hexagonal Zr₆Al₂P [P6̄2m]
functional: LDA
remark: doubtful: it includes the strain energy of another functional's geometry
enthalpy of formation: -0.62 eV/atom

rhombohedral MgPbSe₂ [R3m]
functional: mBEEF
computed band gap: 0.90 eV

rhombohedral KGdTe₂ [R3̄m], neutral vacant potassium site (VK), 28-atom cell
functional: PBEsol
computed largest eigenvalue gap in the neighborhood of the Fermi level: 0.672 eV
computed electronic gap between occupied and empty levels: 0.000 eV

tetragonal PdCr₂Te₄ [I4₁/amd], substitutional nickel impurity at the chromium site (NiCr), 1 in 8
functional: PBEsol+DMFT
largest screened d-shell local moment in the paramagnetic phase: 3.241 Bohr magnetons
largest instantaneous d-shell magnetic moment: 3.479 Bohr magnetons

orthorhombic Ca₂NiZn₇ [C222], substitutional silver impurity at the zinc site (AgZn) (site 2 of 5), 1 in 21
functional: MS0
remark: doubtful: it includes the strain energy of another functional's geometry
energy of substitution: 0.14 eV

monoclinic PtPd₈As₂ [C2/m], (110) surface plane, 3.8 Å film
functional: HSE06
E_vac − EF: 4.77 eV

BaCaWO3F4 [Cc]
functional: r2SCAN
remark: doubtful: it includes the strain energy of another functional's geometry
enthalpy of mixing ΔH_mix from the Cc end members Ba₂WO₃F₄ and Ca₂WO₃F₄: -16.53 meV atom⁻¹

orthorhombic Cr₂WMoC₄ [Pmm2]
functional: PBEsol
electronic density of states near the Fermi level (within about 0.4 eV): 0.288 states/eV per atom

trigonal W₃VS₅Se₃ [P3m1], neutral vacant selenium site (Va_Se) (site 3 of 3), 36-atom cell
functional: rVV10
electronic density of states near the Fermi level (within about 0.4 eV): 0.174 states/eV per atom
degree of spin polarisation around EF: -25.40 %
total spin moment per cell: 2.662 Bohr magnetons
maximum spin magnetic moment on a single atom: 0.807 Bohr magnetons

rhombohedral SrPdF₆ [R3̄], neutral vacant strontium site (VSr), 32-atom cell
functional: PBEsol
total spin moment per cell: 2 Bohr magnetons
maximum spin magnetic moment on a single atom: 0.251 Bohr magnetons

Cu5Si [P-62m], (10-10) surface, 7.6 Å film
functional: PBEsol
surface energy per unit area: 1.72 J/m2

monoclinic CsRbO₂Cl [Cm], (010) surface plane, 7.3 Å film
functional: MACE-MPA-0 (machine-learned potential)
remark: doubtful: the cells may differ in a second way, such as a distortion that only some of them made, so their differences needn't come from the stated change
surface energy per unit area: 0.25 J/m2

tetragonal NiAl₂O₄ [I4₁/amd], substitutional zinc impurity at the nickel site (ZnNi), 1 in 4
functional: HSE06
total spin moment per cell: 6 Bohr magnetons
maximum spin magnetic moment on a single atom: 1.773 Bohr magnetons

HfNb2B4 [Immm], (100) surface, 7.9 Å film
functional: HSE06
electronic density of states near the Fermi level (within about 0.2 eV): 0.213 states/eV per atom

trigonal CsRbCd₂Sb₂ [P3̄m1], substitutional tin impurity at the antimony site (SnSb), 1 in 8
functional: PET-OMat-S (machine-learned potential)
energy of substitution: 0.98 eV

tetragonal ZrInAl₂ [I4̄m2], neutral vacant zirconium site (VZr), 36-atom cell
functional: PBEsol
electronic density of states near the Fermi level (within about 0.4 eV): 0.390 states/eV per atom

tetragonal YMnVSi₂ [I4̄m2]
functional: PBEsol
remark: doubtful
electronic density of states near the Fermi level (within about 0.4 eV): 0.747 states/eV per atom
degree of spin polarisation around EF: 4.27 %
maximum spin magnetic moment on a single atom: 1.529 Bohr magnetons

orthorhombic Hf₃Pt₂PdZnIn₂ [Amm2], (010) surface plane, 6.4 Å film
functional: HSE06
computed band gap: 0.00 eV

monoclinic Ga₇P₂Sb₅ [Cm], substitutional tin impurity at the gallium site (SnGa) (site 1 of 7), 1 in 21
functional: r2SCAN
cell parameter a: 7.349 angstrom
lattice parameter b: 4.230 angstrom
cell length c: 24.24 angstrom
mean distance between the dopant and its 4 nearest neighbours: 2.714 angstrom
ΔV/V (per-atom volumes): 1.698 %

SbSe [C2/m]
functional: r2SCAN+rVV10
electronic density of states near the Fermi level (within about 0.2 eV): 0.076 states/eV per atom

ZrCoSi [P4/nmm]
functional: LDA
electronic density of states near the Fermi level (within about 0.4 eV): 0.735 states/eV per atom

monoclinic CaLaAgTe₃ [P2₁/m], (010) surface plane, 6.5 Å film
functional: PBEsol
surface energy per unit area: 0.75 J/m2

AgMnZrS4 [Imma]
functional: LDA
remark: not the ground state
computed band gap: 0.00 eV

CsAuC2 [P4/mmm], (110) surface, 10.0 Å film
functional: r2SCAN
electron affinity χ: 2.57 eV